First-principles data

formula, symmetry, system, method, remark, lowest stable charge state q_min [e]
baddeleyite-type hafnium dioxide, -, N_O-Al_Hf associate, HSE06, shallow levels aren't counted, -2
m-zirconium oxide, -, Sr_Zr-Si_Zr associate, HSE06, shallow levels aren't counted, -2
A-lanthanum(III) oxide, -, N_O-Ge_La associate, HSE06, some electrons of Ge_La–N_O(-4) may be the host's own; shallow levels aren't counted, -4
β-gallia, -, N_O-F_O associate, HSE06, shallow levels aren't counted, 0
hafnium zirconate, No. 7, "Ta_Hf-Sc_Hf associate, an ordered alloy", HSE06, some electrons of Sc_Hf–Ta_Hf(-5) may be the host's own; shallow levels aren't counted, -5
cubic indium sesquioxide, -, F_i-Si_In associate, HSE06, Si_In–F_i(0) is lower with its parts further apart; Si_In–F_i can rearrange into a lower defect; shallow levels aren't counted, 0
alpha-quartz SiO2, P3221, Mg on Si's site next to interstitial K, HSE06, shallow levels aren't counted, -1
corundum (aluminium oxide), -, Si_Al-Hf_Al associate, HSE06, Hf_Al–Si_Al(-4) can rearrange into a lower defect; some electrons of Hf_Al–Si_Al(-4) may be the host's own; shallow levels aren't counted, -4
α-quartz germanium oxide, No. 152, Y_Ge-Si_Ge associate, HSE06, Si_Ge–Y_Ge can rearrange into a lower defect; shallow levels aren't counted, -1
indium gallium zinc oxide, No. 10, "W_In-Sn_In associate, an ordered alloy", HSE06, shallow levels aren't counted, 2
4H-SiC, P63mc, Mg on Si's site next to a vacancy of Si, HSE06, Mg_Si–v_Si(-4) may not be converged; Mg_Si–v_Si can rearrange into a lower defect; shallow levels aren't counted, -4